Simulation summary

1. HfWO4, (010) thin film, ~10 Å thick ({110} of the parent tetragonal lattice), outermost O replaced by Se: PBEsol density of states within about 0.2 eV of the Fermi level 0.636 states/eV per atom